Task: estimate the r2SCAN+rVV10 result for the reaction Sc(C2H5)* + F* + C2H6(g) → Sc(C2H5)2* + HF(g) at a top Sc atom (originally bonded to 5 F) on ScF3(100) slab at its fivefold-coordinated site (1.62 nm² cell) (remark: not checked against measurements; includes a rearrangement of the surface).
Answer: reaction energy ΔE for taking up the ligand 2.40 eV

Task: estimate the r2SCAN+rVV10 result for 4H-SiC(000-1), with one H on each top C atom, after replacing 6.1 H per nm² by I (0.98 nm² cell) (remark: on the hexagonally stacked one of this polytype's two terraces; this method missed its lab check on level shifts).
Answer: vacuum level offset between the modified and unmodified surfaces (modified minus unmodified), referenced to the bulk-like region of the slab 1.33 eV

Task: estimate the ωB97M-V//ωB97X-D3(BJ) result for an intermediate of the gas-phase ligand exchange ScCp3 + AlCl3 → ScCp2Cl + AlCpCl2 (singlet, with both the old and the new bonds) (remark: not checked against measurements).
Answer: ΔH(298 K) relative to separated reactants -155.9 kJ mol⁻¹

Task: estimate the ωB97M-V/SMD//B3LYP-D4 with no outer waters result for the aqueous conversion of [MoO(C5H7O2)(OH)2(H2O)] (distorted octahedral, doublet, ligand bound by 2 carbonyl O) to [MoO(C5H7O2)(OH)2] (square pyramidal, doublet, ligand bound by 2 carbonyl O) (balanced by liquid water; ligand, in any protonation state: acetylacetonate) (remark: not checked against measurements).
Answer: standard Gibbs free energy change at 25 °C -2.9 kJ mol⁻¹

Task: estimate the DFT-r2SCAN result for O vacancy with added H near the amorphous HfO2/amorphous SiO2 interface (5.5 Å into the amorphous SiO2 from interface 1) (remark: one site in one model; one charge is only metastable; the passivant doesn't stay bonded at the defect; the same calculation in HSE06 missed its lab check).
Answer: (+3/+1) charge transition level above the VBM of amorphous HfO2 -0.11 eV and (+2/+1) charge transition level above the VBM of amorphous HfO2 -1.66 eV

Q: What does DFT-HSE06 give for migration of the Cr interstitial in fluorite CaF2 (path: the lowest for long-range travel, charge +3) (remark: not checked against measurements)?
A: The migration energy barrier is 2.09 eV and the activation volume for migration (positive when the barrier increases with pressure) is 6.6 Å^3.

Task: estimate the HSE06 on r2SCAN geometries result for an O atom (bonded to 2 Ga and 1 Zn; 3.41 Å from the defect) at interstitial H (charge +1; as a hydroxyl; nearest metals Ga at 2.4 Å, Zn at 2.6 Å, Zn at 2.9 Å, Ga at 3.2 Å and Zn at 3.2 Å) in non-crystalline Ga-Zn oxide of metal composition Ga:Zn = 1:1 (remark: such values missed their lab check; a learned potential made the glass; includes a lasting rearrangement of the glass).
Answer: nuclear quadrupole coupling constant C_Q of ¹⁷O 5.68 MHz

Q: What does rev-vdW-DF2 give for the ligand dissociation step Al(N(CH3)2)F_ads → AlF_ads + N(CH3)2_ads on the Al-terminated NiAl(100) slab?
A: The breaking Al-N bond distance at the TS is 3.00 angstrom, the magnitude of the TS imaginary frequency with the slab atoms held fixed is 135 cm⁻¹, the Bader charge on the adsorbate in the transition state (net) is -1.12 e and the ZPE correction to the forward barrier is -0.06 eV.

Task: estimate the PBE0-D3(BJ)/SMD//B3LYP-D4 with 12 explicit outer waters result for the aqueous equilibrium [Sn(C2H3O2)(H2O)3]⁺ + C2H3O2⁻ ⇌ [Sn(C2H3O2)2(H2O)2] + H2O (ligand, in any protonation state: acetate) (remark: the same calculation in ωB97M-V/SMD missed its lab check; the method's mean absolute error on like measurements is 3.3 log units).
Answer: log10 of the association constant at 25 °C 2.5

Task: estimate the DFT-r2SCAN result for a Zn atom (bonded to 5 O; 3.92 Å from the defect) at an O vacancy (charge +2; the missing O was bonded to 4 Zn; nearest metals Zn at 2.1 Å, Zn at 2.4 Å, Zn at 2.6 Å, Zn at 3.0 Å and Ga at 3.2 Å) in non-crystalline Ga-Zn oxide of metal composition Ga:Zn = 1:5 (remark: not checked against measurements; a learned potential made the glass; includes a lasting rearrangement of the glass; without the cell's charged background, about 0.2 eV higher per unit of positive charge; with the core hole its sign may differ).
Answer: initial-state Zn 1s core-level binding energy shift relative to the Zn average in the defect-free film 0.05 eV and Zn 1s binding energy shift in the initial-state approximation, relative to the same atom without the defect -0.05 eV

Task: estimate the transition-state theory on RPBE with PBEsol's prefactor result for an adsorbed Zr monomer at a type-B step (triangular microfacet) on Pd(111) (remark: the same calculation in r2SCAN+rVV10 missed its lab check on barriers; the search for paths was incomplete; the adatom is metastable, as it's lower once it enters or rearranges the surface; a saddle lies slightly off the traced path; the slab's magnetism may be an artefact; only a scale, as the barrier is under 3 kT).
Answer: hop frequency per pathway on the terrace at 25 °C 2e+11 s⁻¹, hop frequency per pathway on the terrace at 100 °C 3.5e+11 s⁻¹, hop frequency per pathway on the terrace at 250 °C 6.4e+11 s⁻¹ and hop frequency per pathway on the terrace at 400 °C 9.1e+11 s⁻¹

Q: What does LAK on r2SCAN geometries give for an In atom (bonded to 5 O at 2.07 to 2.22 Å) in non-crystalline In-Zn oxide of metal composition In:Zn = 1:2 (defect-free, quenched sample 6) (remark: such values missed their lab check, which had only other elements; a learned potential made the glass)?
A: The indium-115 quadrupolar coupling C_Q is 369 MHz.

Q: What does RPBE ΔSCF on r2SCAN+rVV10 geometries give for a C atom (bonded to H and 2 C, and to 2 W of the surface; one of 3 alike) of intact adsorbed (benzene)(1,3-cyclohexadiene)ruthenium on pristine W(110) (coverage 0.88 per nm²) (remark: not checked against measurements; partly dissociated, with a bond stretched by over 18%)?
A: The core-level C 1s binding-energy shift (relative to C bonded to H, 2 C and Ru in gaseous Ru(C6H6)(chd), a weighted mean over 8 such atoms, after adding the adsorbate-free surface's work function) is -0.65 eV.

Q: What does PBEsol on r2SCAN+rVV10 geometries give for a free-standing rutile (P42/mnm) SnO2(110) slab with 6 cation layers (2×1 cell, bare, doped with 2 Ga for Sn and 1 O vacancy per 43 Å² cell, dopants in the second cation layer) (remark: the same calculation in r2SCAN+rVV10 missed its lab check)?
A: The ΔE_seg(Ga) relative to the middle of the film, < 0 if favorable is 0.044 eV per Ga.

Task: estimate the RPBE//rev-vdW-DF2 result for Si3H8* → SiH3SiH2* + SiH3* on TaSi2(10-12) with Si termination and a CH3 precoverage of 7.9 per nm² (1.53 nm² cell) (remark: the layer has a lower arrangement that the search missed; the surface itself rearranges; counts from the reactant's rearranged layer; the top may be too high, as its layer is in a higher form than the reactant's; it binds differently on the clean surface; the clean surface's value is doubtful; further bonds break past the saddle).
Answer: transition-state destabilisation relative to the clean surface, both energies referenced to the gas (positive = less stable) 2.40 eV

Q: What does rev-vdW-DF2 give for the band of the Si-N stretch of NH2 bonded to Si (mixed with the bend of NH bonded to two Si; motion of the slab's own bonds; 2 modes per cell) at the reacting site after the step N-HfCl3* + NH3 → N-HfCl2(NH2)* + HCl (earlier: HfCl4 binds at N-H and loses Cl as HCl) on β-Si3N4(0001) with 6.0 NH2 and 6.0 NH per nm² (1.5 nm² cell) (remark: the product may have lower forms)?
A: The average length of the stretching bonds is 1.751 angstrom.